Simulation summary

gaseous Ti(C11H19O4)2(NEt2)2 (C11H19O4 has SMILES CC(C)(C)OC(=O)C=C([O-])OC(C)(C)C) (from the crystal with space group P-1, 4 formula units per primitive cell, an ordered model of a disordered crystal) was studied in rev-vdW-DF2, where its permanent electric dipole moment (μ) equals 0.68 D, its mean Ti–O bond distance equals 2.063 Å and its mean Ti–N bond distance equals 1.939 Å.
Within ωB97M-V without VV10//ωB97X-D3(BJ), gaseous W(OH)4 (name: tetrahydroxotungsten) is found to have a net dipole moment of 0.04 D.
Within scalar-relativistic r²SCAN, a neutral C atom interacting with a neutral Sb atom in vacuum (lowest state found, positive when the dipole vector (− to +) points toward Sb) is found to have a net electric dipole at a pair distance of 1.8 Å of 1.96 D.
Within ωB97M-V without VV10//ωB97X-D3(BJ), gaseous Ge(OEt) (name: ethoxogermanium) is found to have a net dipole moment of 1.11 D.
gaseous Nb(NH2)2 (name: diamidoniobium) was studied in ωB97M-V without VV10//ωB97X-D3(BJ), where its net dipole moment equals 0.35 D.
Within ωB97M-V without VV10//ωB97X-D3(BJ), gaseous B(SH)3 (name: tris(sulfanyl)borane) is found to have a net dipole moment of 0.00 D.
gaseous Al(SiCl2CH3)(CH3)2 was studied in ωB97X-D3(BJ), where its net dipole moment equals 2.99 D.
an isolated pair of neutral C and Pd atoms (lowest electronic state found, positive if the Pd end is positive) was studied in scalar-relativistic r²SCAN, where its net electric dipole at a pair distance of 0.45 Å equals 0.00 D, its net electric dipole at a pair distance of 0.5 Å equals -0.24 D, its net electric dipole at a pair distance of 0.6 Å equals -2.08 D, its net electric dipole at a pair distance of 0.7 Å equals -4.57 D, its net electric dipole at a pair distance of 0.8 Å equals -4.08 D and its net electric dipole at a pair distance of 0.9 Å equals -3.54 D.